Computed values

| Compound | Space group | System | Theory | Remark | Result | measured |
|---|---|---|---|---|---|---|
| Ti2Al3Ru3 | R-3m, No. 166 | - | r²SCAN | - | ρ 6.781 g/cm3; mean nearest-neighbor separation 2.601 Å; lattice constant a 5.552 Å; unit-cell parameter c 26.42 Å; mean bond length between the Ru site and its 12 nearest neighbours 2.717 Å | - |
| Mn3HgS4 | Pmm2, No. 25 | - | HSE06 | not the ground state | ρ 4.352 g/cm3; mean nearest-neighbor separation 2.465 Å; lattice constant a 4.070 Å; unit-cell parameter b 8.108 Å; unit-cell parameter c 5.708 Å; mean bond length between the Mn site and its 4 nearest neighbours 2.457 Å | - |
| YTiF6 | Fm-3m, No. 225 | (110) biaxial strain, ε = -0.5% | r²SCAN | - | ρ 2.947 g/cm3 | - |
| Pt2FeNi | Imm2, No. 44 | - | PBEsol | - | ρ 15.86 g/cm3; mean nearest-neighbor separation 2.471 Å; lattice constant a 2.758 Å; unit-cell parameter b 4.349 Å; unit-cell parameter c 8.809 Å; mean bond length between the Ni site and its 2 nearest neighbours 2.357 Å | Pt2FeNi (ferronickelplatinum, P4/mmm): density = 15.39 g/cm³ |
| CaHgZnSi2 | I-4m2 | - | r²SCAN | - | ρ 6.069 g/cm3; mean nearest-neighbor separation 2.632 Å; lattice constant a 4.392 Å; unit-cell parameter c 10.28 Å; mean bond length between the Hg site and its 4 nearest neighbours 2.612 Å | - |
| Ti6IrCu | Pm-3, No. 200 | - | r²SCAN | - | ρ 7.247 g/cm3; mean nearest-neighbor separation 2.570 Å; lattice constant a 4.992 Å; mean bond length between the Cu site and its 12 nearest neighbours 2.791 Å | - |
| LaFeIrAsP | C222, No. 21 | - | r²SCAN | - | ρ 9.162 g/cm3; mean nearest-neighbor separation 2.482 Å; lattice constant a 5.563 Å; unit-cell parameter b 11.51 Å; unit-cell parameter c 5.579 Å; mean bond length between the Fe site and its 4 nearest neighbours 2.332 Å | - |
| SnPb9Si2 | P-4m2, No. 115 | - | r²SCAN | - | ρ 7.576 g/cm3; mean nearest-neighbor separation 2.862 Å; lattice constant a 4.676 Å; unit-cell parameter c 20.45 Å; mean bond length between the Pb site and its 4 nearest neighbours 2.925 Å | - |
| Mo3RhPt2 | P3m1, No. 156 | - | r²SCAN | - | ρ 14.12 g/cm3; mean nearest-neighbor separation 2.697 Å; lattice constant a 2.754 Å; unit-cell parameter c 13.99 Å; mean bond length between the Mo site and its 12 nearest neighbours 2.801 Å | - |
| V2Si2O7 | Fd-3m, No. 227 | - | r²SCAN | - | ρ 4.724 g/cm3; mean nearest-neighbor separation 1.819 Å; lattice constant a 9.123 Å; mean bond length between the V site and its 2 nearest neighbours 1.975 Å | - |
| B4N2PBi | Cm, No. 8 | - | r²SCAN | - | ρ 4.813 g/cm3; mean nearest-neighbor separation 1.628 Å; lattice constant a 15.36 Å; unit-cell parameter b 2.705 Å; unit-cell parameter c 5.237 Å; conventional unit cell angle β 99.22 degrees | - |
| SrPdBr6 | R-3, No. 148 | - | HSE06 | - | ρ 4.476 g/cm3; mean nearest-neighbor separation 2.555 Å; lattice constant a 6.775 Å; unit-cell parameter c 18.86 Å; mean bond length between the Pd site and its 6 nearest neighbours 2.471 Å | - |
| GaAl3SbPAs2 | Imm2, No. 44 | ordered, space group Imm2, 50% unlike pairs | HSE06 | - | ρ 3.954 g/cm3; mean nearest-neighbor separation 2.444 Å; lattice constant a 8.126 Å; unit-cell parameter b 8.142 Å; unit-cell parameter c 11.51 Å | - |
| Pb3ZnS4 | P-43m, No. 215 | - | HSE06 | - | ρ 5.413 g/cm3; mean nearest-neighbor separation 2.572 Å; lattice constant a 6.300 Å; mean bond length between the Pb site and its 4 nearest neighbours 2.852 Å | - |
| Ba3ScCo2O9 | P-3m1, No. 164 | - | r²SCAN | - | ρ 6.276 g/cm3; mean nearest-neighbor separation 2.105 Å; lattice constant a 5.635 Å; unit-cell parameter c 6.914 Å; mean bond length between the Co site and its 6 nearest neighbours 1.941 Å | - |
| Ti2PSn | P63/mmc | - | r²SCAN | - | ρ 5.656 g/cm3; mean nearest-neighbor separation 2.534 Å; lattice constant a 3.497 Å; unit-cell parameter c 13.61 Å; mean bond length between the Sn site and its 6 nearest neighbours 2.900 Å | - |
| BaSrMg5Cu5 | Pmmm, No. 47 | - | r²SCAN | - | ρ 4.293 g/cm3; mean nearest-neighbor separation 2.789 Å; lattice constant a 4.304 Å; unit-cell parameter b 6.039 Å; unit-cell parameter c 9.884 Å; mean first-shell distance at the Cu site 2.711 Å | - |
| Zr10MnW | P-1, No. 2 | - | r²SCAN | - | ρ 7.429 g/cm3; mean nearest-neighbor separation 2.823 Å; lattice constant a 5.769 Å; unit-cell parameter b 6.730 Å; unit-cell parameter c 7.722 Å; mean bond length between the Mn site and its 8 nearest neighbours 2.786 Å | - |
| Ga8Te3Se | Amm2 | - | PBEsol | - | ρ 6.211 g/cm3; mean nearest-neighbor separation 2.853 Å; lattice constant a 6.073 Å; unit-cell parameter b 6.110 Å; unit-cell parameter c 14.69 Å; mean first-shell distance at the Ga site 3.034 Å | - |
| Cs2MnBr4 | I4/mmm | - | HSE06 | not the ground state | ρ 3.992 g/cm3; mean nearest-neighbor separation 2.984 Å; lattice constant a 5.474 Å; unit-cell parameter c 17.78 Å; mean first-shell distance at the Br site 2.716 Å | Cs2MnBr4 (orthorhombic, Pnma): density = 3.92 g/cm³ (X-ray density) |
| Ti2RhAl3 | Cmmm, No. 65 | - | r²SCAN | - | ρ 5.106 g/cm3; mean nearest-neighbor separation 2.734 Å; lattice constant a 3.841 Å; unit-cell parameter b 12.05 Å; unit-cell parameter c 3.928 Å; mean bond length between the Rh site and its 12 nearest neighbours 2.752 Å | - |
| CSi3 | P3m1, No. 156 | - | r²SCAN | - | ρ 2.710 g/cm3; mean nearest-neighbor separation 2.023 Å; lattice constant a 3.412 Å; unit-cell parameter c 17.55 Å; mean bond length between the C site and its 4 nearest neighbours 2.013 Å | - |
| SiO2 | P21/c, No. 14 | (100) biaxial strain, ε = -0.75% | PBEsol | - | ρ 2.053 g/cm3; mean nearest-neighbor separation 1.614 Å; shortest Si–X distance (X in the first shell) 1.605 Å; distance from silicon to the furthest atom in its first coordination sphere 1.627 Å | unstrained SiO2 (hexagonal quartz-like): density = 2.65 g/cm³ |
| BaMnSb2 | P4/nmm, No. 129 | - | r²SCAN | - | ρ 5.827 g/cm3; mean nearest-neighbor separation 3.073 Å; lattice constant a 4.476 Å; unit-cell parameter c 12.40 Å; mean bond length between the Ba site and its 12 nearest neighbours 3.759 Å | - |